Computed values

The 197Au Mössbauer spectrum of Zn4AuAg3 (space group I4/mmm) was studied in DFT (r2SCAN), where its ΔE_Q(Au) equals 0.45 mm/s, its Au-site V_zz equals 4.24 ×10²¹ V/m² and its η_Q(Au) equals 0.00.
Within DFT (r2SCAN), the 193Ir Mössbauer spectrum of Mn2IrSi (space group F-43m) is found to have a ΔE_Q(Ir) of 0.70 mm/s, an Ir-site V_zz of 4.53 ×10²¹ V/m² and a η_Q(Ir) of 0.00.
Within DFT (r2SCAN), the 197Au Mössbauer spectrum of Au2EuSi2 (space group I4/mmm) is found to have a ΔE_Q(Au) of -0.92 mm/s, an Au-site V_zz of -8.68 ×10²¹ V/m² and a η_Q(Au) of 0.01.
Within DFT (r2SCAN), the 193Ir Mössbauer spectrum of Co5Ir (space group Pmmn) is found to have a ΔE_Q(Ir) of -0.44 mm/s, an Ir-site V_zz of -2.68 ×10²¹ V/m² and a η_Q(Ir) of 0.67.
The 197Au Mössbauer spectrum of AuGeTe (space group P21/c) was studied in r²SCAN+rVV10, where its ΔE_Q(Au) equals 2.29 mm/s, its Au-site V_zz equals 21.3 ×10²¹ V/m² and its η_Q(Au) equals 0.24.
Within DFT (r2SCAN), the 193Ir Mössbauer spectrum of Sn3IrSr3 (space group C2/m) is found to have a ΔE_Q(Ir) of 2.44 mm/s, an Ir-site V_zz of 15.7 ×10²¹ V/m² and a η_Q(Ir) of 0.23.
Within r²SCAN+rVV10, the 197Au Mössbauer spectrum of AuRbS3 (space group C2/c) is found to have a ΔE_Q(Au) of -5.93 mm/s, an Au-site V_zz of -55.8 ×10²¹ V/m² and a η_Q(Au) of 0.09.
The 197Au Mössbauer spectrum of Sn6AuTi10 (space group P-31m) was studied in DFT (r2SCAN), where its ΔE_Q(Au) equals -0.01 mm/s.
The 197Au Mössbauer spectrum of MgAuZn11 (space group C2/m) was studied in DFT (r2SCAN), where its ΔE_Q(Au) equals 0.84 mm/s, its Au-site V_zz equals 7.71 ×10²¹ V/m² and its η_Q(Au) equals 0.39.
The 197Au Mössbauer spectrum of SnAuV2 (space group I4/mmm) was studied in DFT (r2SCAN), where its ΔE_Q(Au) equals -2.44 mm/s, its Au-site V_zz equals -23.0 ×10²¹ V/m² and its η_Q(Au) equals 0.00.
The 197Au Mössbauer spectrum of AuBaSi (space group P-6m2) was studied in DFT (r2SCAN), where its ΔE_Q(Au) equals 3.13 mm/s, its Au-site V_zz equals 29.5 ×10²¹ V/m² and its η_Q(Au) equals 0.00.
Within DFT (r2SCAN), the 197Au Mössbauer spectrum of AuLaCaSi3 (space group Fmmm) is found to have a ΔE_Q(Au) of 3.33 mm/s, an Au-site V_zz of 31.3 ×10²¹ V/m² and a η_Q(Au) of 0.13.